Calculations on SnCuO2 (P4mm) with vdW-DF-cx (remark: doubtful: it relaxed to a cell whose proportions differ from the given one's by over 8%) yield a formation energy of -0.90 eV/atom.
Calculations on SSeZr (P3m1) with PBE+D3(BJ) yield a formation energy of -1.51 eV/atom.